Task: estimate the ωB97X-D3(BJ) result for the ligand-exchange pathway from IrCl3 + AlH(CH3)2 to IrHCl2 + Al(CH3)2Cl in the gas phase.
Answer: reacting Ir-Cl bond length in reactant 1 2.18 angstrom, MBO(Ir–Cl) for the reacting bond in the first reactant 1.14, first reactant's Hirshfeld charge on iridium 0.28 e, length of the reacting Al–H bond in the second reactant 1.59 angstrom, Mayer bond order of the second reactant's reacting aluminum–hydrogen bond 0.94 and aluminum partial charge in reactant 2 (Hirshfeld scheme) 0.55 e

Q: What does r²SCAN ΔSCF on r²SCAN+rVV10 geometries give for a surface Hf atom (bonded to 6 O, and to Cl of the adsorbate; 4.0 Å below the adsorbate-free surface's top heavy atom) beside intact adsorbed Cl2 on amorphous HfO2 bearing 6.7 fluorine atoms per square nanometer (adsorbed at an areal density of 0.84/nm²) (remark: its lab check passed, but had no case like this; one small patch, and a learned potential made the glass; the surface is metastable, as it has a lower form; its calibration, in a metal, may not carry over; less sure for a transition metal in a compound)?
A: The Hf 4f7/2 core ionization energy (relative to the vacuum level of the surface with no adsorbate, calibrated using one experimental peak) is 21.89 eV.

Task: estimate the rev-vdW-DF2 result for the ZnEt2/Ag(111) adsorption system with no coadsorbates (undissociated, 0.87 molecules/nm²).
Answer: shortest adsorbate–surface Zn–Ag distance 2.79 angstrom

Q: What does r²SCAN on HSE06 geometries give for vanadium (V, which isn't a vacancy) on In's site in bixbyite In2O3 [Ia-3] (charge 0, spin 1, on the In site with 6 O at a mean 2.19 Å, about C2 symmetry, nucleus: In with 6 O at 2.12 to 2.25 Å, 3.35 Å from the atom with the most spin, mean of 2 alike)?
A: The ¹¹⁵In nuclear quadrupole coupling constant is -101 MHz and the Voronoi spin population of the atom is 0.004 electrons.

Q: What does PBEsol give for (Y, W)-codoped t-ZrO2 (P42/nmc) with dopants on 12.5% and 6.25% of cation sites, respectively (zero stress, one Zr26Y4W2O64 special quasirandom structure (SQS)) (remark: the same calculation in r2SCAN+rVV10 missed its lab check; the tetragonal cell is distorted, and is tetragonal only on average)?
A: The ΔE vs. Pca2_1 is -22.9 meV per formula unit.

Q: What does LDA on r²SCAN+rVV10 geometries give for a freestanding (101)-oriented tetragonal Hf0.5Zr0.5O2 (P42/nmc) thin film with a thickness of 6 cation layers (hkl w.r.t. the 3.6 × 3.6 × 5.2 Å cell, planes alternately Hf and Zr, clean surfaces, 2 Sm_Hf and 1 V_O in a 45 Å² lateral cell, dopants at the film centre) (remark: not checked against measurements; the doped film is only metastable; includes a rearrangement of a face)?
A: The solution energy of Sm taking up bixbyite Sm2O3 and giving off monoclinic HfO2 is -0.289 eV per Sm and the magnitude of the change in the vacuum-level step ΔE_vac due to doping is 0.46 eV.

Q: What does harmonic transition-state theory on rev-vdW-DF2 give for the surface reaction CH3CH2OH_ads → CH3CHOH_ads + H_ads on Ru(0001) with 5.9 × 10¹⁴ cm⁻² of preadsorbed CH3 (slab cell with a surface area of 1.02 nm²) (remark: this method missed its lab check on clean surfaces' barriers)?
A: The log10(k1/s⁻¹), forward step, T = 200 °C is 4.7, the log10(k1/s⁻¹), forward step, T = 300 °C is 6.0, the log10(k1/s⁻¹), forward step, T = 400 °C is 6.9, the log10 of the site-normalized backward rate constant in s⁻¹ at unit coverages, 300 °C is 6.0 and the log10 of the reactive sticking coefficient at 300 °C, neglecting site blocking by the layer is -6.9.

Q: What does RPBE//rev-vdW-DF2 give for Al(CH3)2Cl adsorbed on aluminum-terminated RuAl(100) with a precoverage of 2.5 ethylcyclopentadienyl per nm² (slab cell with a surface area of 1.61 nm²) (remark: the search may have missed a lower arrangement of the layer; a rough estimate, and no saddle)?
A: The E_pen through the adlayer (relative to the gas phase) is 1.95 eV.

Q: What does RPBE at r²SCAN's lattice give for a Si–Mg defect pair (Si_Zn–Mg_Zn) in wurtzite zinc oxide (charge state +2, Cs symmetry) (remark: further local modes may be missing)?
A: The interatomic distance d_Si–O from the defect Si, averaged over 4 adjacent O atoms is 1.668 angstrom and the interatomic distance d_Mg–O from the defect Mg, averaged over 3 adjacent O atoms is 1.939 angstrom.

Q: What does r2SCAN give for Pt in an interstitial position (Pt_i) in CuAu-I ordered In0.5Ga0.5As [P-4m2, No. 115] (ordered alloy, at the energy minimum of the migration path) (remark: a rival form or path lies close; not checked against measurements)?
A: The lowest eigenvalue of the elastic dipole tensor in charge state 0 (positive for lattice expansion) is 6.1 eV, the median of the three elastic dipole tensor eigenvalues for the defect with charge 0 (positive when the crystal tends to expand) is 7.5 eV and the largest eigenvalue of the defect force-dipole tensor at charge 0 (positive when the defect expands the lattice) is 10.0 eV.

Task: estimate the ωB97M-V/C-PCM//B3LYP-D4 result for aqueous hydrolytic cleavage of the Si-O bond of Si(OSiH3)3-OH (SiO2 cluster model) with acetic acid assistance (3 extra explicit H2O, [etchant] = 1 M, associative pathway) (remark: this method missed its lab check; the change with temperature is unreliable).
Answer: log₁₀(k_TST/s⁻¹) per bond (80 °C, [etchant] = 1 M) 0.2

Q: What does RPBE//rev-vdW-DF2 give for SiH3N(CH3)2* → SiH2N(CH3)2* + H* on Cl-precovered, Si-terminated CoSi2(111) (9.0 Cl/nm²) (slab cell with a surface area of 1.12 nm²) (remark: the surface itself rearranges; the layer rearranges into a higher form than its reference, and a lower one may exist; may include a further rebuilding of the surface; the clean surface was searched harder than the layer; it binds differently on the clean surface; the clean surface's value is doubtful)?
A: The transition-state destabilization relative to the clean surface, both energies referenced to the gas (positive = less stable) is 1.52 eV.